wurtzite GaN (P63mc), In on Ga's site next to Mg on Ga's site, charge -1, Cs symmetry, local vibrational mode: the 2nd highest of 3, in a phonon gap
functional: HSE06 at r2SCAN's lattice
remark: its lab check passed, but had no case like this
harmonic vibrational frequency: 370 1/cm

MoP (P-6m2), Rh migration by the vacancy mechanism, on P's site, paired with a vacancy of P
functional: PBEsol on r2SCAN geometries
remark: not checked against measurements; an upper bound; activation energies built on it missed their lab check
in-plane migration barrier, (001) plane: 1.92 eV
upper limit on the migration energy for diffusion in all three dimensions: 3.56 eV
E$_{saddle}$,max (solute hops) − E$_{min}$ (solute–vacancy pair): 1.23 eV

amorphous InGaZnO_x (In/Ga/Zn molar ratio 5/1/6), In atom (bonded to 5 O at 2.05 to 2.40 Å), defect-free, quenched sample 7
functional: HSE06 on r2SCAN geometries
remark: such values missed their lab check, which had only other elements; a learned potential made the glass
C_Q (e²qQ/h) of ¹¹⁵In: -182 MHz

hydroxylated α-cristobalite SiO$_{2}$(101) (single silanols, 4.9 OH/nm²), band of the Si-O stretch of O bonded to Hf and Si (one mode per cell) at the reacting site after the step Hf-O-H* + Ti(OMe)4 → Hf-O-Ti(OMe)3* + MeOH (earlier: HfCl4 binds at O-H and loses Cl as HCl, then H2O replaces the grafted group's Cl with OH, releasing HCl (three times)), 1.6 nm² cell
functional: rev-vdW-DF2
remark: not checked against measurements; the product may have lower forms
integrated IR absorption intensity per cell, polarised along the surface normal: 240 km/mol

gaseous WF5(OH), name: pentafluoro(hydroxo)tungsten
functional: binary-encounter-Bethe (BEB) theory on G0W0 levels//ωB97X-D3(BJ)
remark: not checked against measurements
electron-impact TICS at 200 eV: 10.7 Å²
electron-impact TICS at 500 eV: 7.12 Å²
electron-impact TICS at 1000 eV: 4.54 Å²

baddeleyite-type HfO$_{2}$, (Si$_{\mathrm{Hf}}$ + Ta$_{\mathrm{Hf}}$) complex, charge 0, spin 1/2, about C1 symmetry, nucleus: O with 1 Si at 1.67 Å and 2 Hf at 2.11 to 2.17 Å, 1.67 Å from the atom with the most spin
functional: r2SCAN on HSE06 geometries
remark: in a test radical the isotropic part was over 25% off the all-electron value
a$_{iso}$(¹⁷O): -52.0 MHz
¹⁷O anisotropic hfi parameter (A∥ − a)/2: -9.14 MHz

interstitial H near the interface of amorphous Al2O3 on SnO(001), 0.2 Å into the SnO from interface 1, bonded to 1 O at charge +1, bonded to 1 Sn at charge -1
functional: HSE06+D3(BJ)
remark: one site in one model; one charge is only metastable; this method missed its lab check; includes rebonding
trap energy E$_{T}$ − E$_{v}$ in SnO band-edge reference, vertical transition 0 → -1: 1.14 eV
Franck-Condon shift in the final state of the 0 → -1 charge transition: 1.58 eV
ΔQ = (Σ m$_{i}$ ΔR_i²)^½ between charge states 0 and -1: 10.9 amu^½ Å

3-atom Pd cluster on β-Si$_{3}$N$_{4}$(10-10) with 4.5 NH$_{2}$ and 4.5 NH per nm², unreacted with the surface
functional: DFT (PBEsol)
remark: the same calculation in r2SCAN+rVV10 missed its lab check; may include a change of the surface itself; the flat form isn't level
heaped or upright minus flat-lying energy difference: -0.12 eV

Ga$_{2}$O$_{3}$ (#12), (111) cleavage, β-gallia-type structure, axes b < c < a, β = 104°, cut between atomic planes 1.16 Å apart, with O outermost on both sides
functional: r2SCAN meta-GGA
remark: on a k-mesh that may miss the band edges
calculated band gap at a rigid opening of 0.15 Å: 2.81 eV
calculated band gap at a rigid opening of 0.3 Å: 2.59 eV
calculated band gap at a rigid opening of 0.45 Å: 2.36 eV
calculated band gap at a rigid opening of 0.6 Å: 2.13 eV
calculated band gap at a rigid opening of 0.8 Å: 1.86 eV
calculated band gap at a rigid opening of 1.05 Å: 1.57 eV

reaction 1/2 [CoCl2]2(g) + 22/3 SiH2Cl2(g) → CoSi2(s) + 2/3 SiCl4(g) + 14/3 SiHCl3(g) + 5 H2(g)
functional: RPBE//rev-vdW-DF2
remark: this method missed its lab check, putting depositions too far uphill
reaction energy without zero-point or thermal corrections: -3.04 eV
reaction free energy ΔG(T = 200 °C, p$_{i}$ = 1 bar for each gas): -3.83 eV
reaction free energy ΔG(T = 300 °C, p$_{i}$ = 1 bar for each gas): -3.95 eV
reaction free energy ΔG(T = 400 °C, p$_{i}$ = 1 bar for each gas): -4.09 eV

amorphous InGaZnO4 with 6.9 OH per nm², reaction O-SiCl3* + H2O → O-SiCl2(OH)* + HCl (co-reactant's ligand exchange; following O-H* + SiCl4 → O-SiCl3* + HCl; the grafted Si is bonded to one O of the surface), 1.16 nm² cell
functional: rev-vdW-DF2//r2SCAN+rVV10
remark: r2SCAN+rVV10 missed its lab check on barriers; a lower path may exist; one patch of a glass that a learned potential made
activation energy from the adsorbed state: 1.21 eV
saddle-point energy relative to the separated reactants: 0.46 eV
barrier for the back reaction of the adsorbed products: 0.97 eV

4H-SiC(11-20) with an overlayer of SiO$_{2}$, Si atom (bonded to 2 O at 1.64 to 1.68 Å, 1 C at 1.94 Å and 1 Si at 2.52 Å; 1.5 Å from the defect's centre; 0.9 Å into the amorphous SiO2 from the interface) at an O vacancy (charge 0; 2.2 Å into the amorphous SiO2 from the interface) in a stack
functional: HSE06 ΔSCF
remark: atoms' shifts narrowly missed their lab check; one small model of the interface; the frozen core made Si's shifts 12% too large in test molecules; includes this model's interface dipole
Si 2p binding energy minus its average over interior sites of the 4H-SiC without the defect: 1.17 eV

4H-SiC (#186), (C$_{\mathrm{Si}}$ + Vac$_{\mathrm{Si}}$) complex, on the hexagonal site of Si and the quasi-cubic site of Si, net spin 3 μB at charge -1 and 2 μB at charge -2
functional: r2SCAN + one-dimensional multiphonon theory with HSE06 coupling
remark: the spin is unsure; from an extrapolated curve; such values missed their lab check badly, and real capture can be far faster
direct multiphonon electron capture cross-section at 300 K, charge state -1: 9.3e-19 cm²

SiH2(NEt2)2 adsorbed on bare wurtzite ZnO(10-10), coverage 0.54 per nm², intact
functional: r2SCAN+rVV10
remark: partly dissociated, with a bond stretched by over 18%
net Bader charge of the adsorbate: 0.35 e
vacuum energy level shift on adsorption: -0.66 eV

rutile SnO$_{2}$ (#136), N$_{\mathrm{O}}$ defect, net spin 1 μB at charge 0 and 0 μB at charge -1
functional: r2SCAN meta-GGA
remark: from an extrapolated curve; such barriers missed their lab check, and real ones can be far lower
classical barrier for hole capture at charge state -1 (configuration-coordinate diagram): 0.14 eV

α-Al$_{2}$O$_{3}$ (#167), Ni$_{\mathrm{i}}$ defect, charge +1, spin 1/2, about Ci symmetry, nucleus: Al with 6 O at 1.84 to 1.99 Å, 3.68 Å from the atom with the most spin, mean of 2 alike
functional: HSE06 hybrid DFT
remark: the isotropic part lacks core polarization
a$_{iso}$(²⁷Al): 3.54 MHz
axial part b of the aluminum-27 hyperfine interaction (A∥ = A$_{iso}$ + 2b): 0.62 MHz